Calculated properties

Task: estimate the hybrid DFT (HSE06) result for ordered K$_{0.5}$Na$_{1.5}$TeO$_3$ (space group #147) (remark: doubtful: it includes the strain energy of another functional's geometry).
Answer: E$_{mix}$ (ref. K$_2$TeO$_3$ and Na$_2$TeO$_3$, both P-3) 23.62 meV atom⁻¹

Q: What does MACE-MPA-0 (machine-learned potential) give for the (001) surface of monoclinic GaAlO3 (space group C2/m) (16.7 Å film)?
A: The γ$_{surf}$ is 1.05 J/m².

Task: estimate the DFT (PBEsol) result for Ag$_6$Pb$_6$Au$_2$BiSb (space group #38).
Answer: average distance between Bi and its 6 nearest neighbours 3.243 Å

Task: estimate the PBE+D3(BJ) result for S substituting for P in Al2NP (space group R3m) (25% S).
Answer: unit-cell edge length a 3.415 Å, c-axis lattice parameter 17.41 Å, mean distance between the dopant and its 4 nearest neighbours 2.311 Å and relative change in volume per atom -1.328 %

Task: estimate the DFT-LDA result for a (001)-oriented surface of lanthanum yttrium oxide (LaYO$_3$) (space group #12) (11.4 Å film).
Answer: calculated band gap 3.53 eV

Task: estimate the DFT (PBEsol) result for ordered Hf$_{0.25}$Zr$_{0.25}$Ti$_{0.5}$O$_2$ (space group #1) (remark: doubtful: the pseudopotential, basis or grid may have caused an error).
Answer: atomic volume 10.8 Å3/atom

Q: What does DFT (r2SCAN) give for a (001)-oriented surface of Ru$_3$Co (space group #12) (9.1 Å film)?
A: The magnetic moment is 0.61 μB per atom.

Task: estimate the DFT-LDA result for a 2D sheet of BiSb$_3$Se$_2$Te$_4$.
Answer: EA 4.79 eV

Q: What does DFT (PBEsol) give for a (001)-oriented surface of W$_2$MoSi$_6$ (space group #21) (6.6 Å film)?
A: The work function φ is 4.32 eV.

Task: estimate the DFT (PBEsol) result for AuAgHg$_2$ (space group #25) (under -1.5% of biaxial strain in the (001) plane (on the ordered crystal's own axes)).
Answer: average DOS within approximately ±0.4 eV of the Fermi level 0.302 states/eV per atom

Task: estimate the DFT-LDA result for a (001)-oriented surface of Hf$_2$NbN$_3$ (space group #63) (4.5 Å film) (remark: doubtful: it includes the strain energy of another functional's geometry).
Answer: γ$_{surf}$ 1.88 J/m²

Task: estimate the DFT (PBEsol) result for Na2TaNbO6 (space group C2) (remark: doubtful).
Answer: electron effective mass 2.15 m₀

Task: estimate the vdW-DF-cx result for a Mg$_{\mathrm{Li}}$ center in rocksalt lithium hydride (1 in 27) (remark: doubtful).
Answer: substitution energy 1.93 eV

Task: estimate the HSE06@PBE result for the (10-10) surface of AgCl (space group P63mc) (3.6 Å film).
Answer: calculated direct band gap 3.293 eV
Measurements on bulk AgCl (Fm-3m) find a smallest direct gap of 5.15 eV (single crystal, direct transition at zone centre).

Task: estimate the DFT (PBE) result for the (10-10) surface of ZrTi2 (space group P6/mmm) (12.1 Å film) (remark: doubtful: it includes the strain energy of another functional's geometry).
Answer: γ$_{surf}$ 2.04 J/m²

Task: estimate the DFT (PBE) result for ZrSnSi$_2$O$_8$ (space group #119).
Answer: electron effective mass 0.43 m₀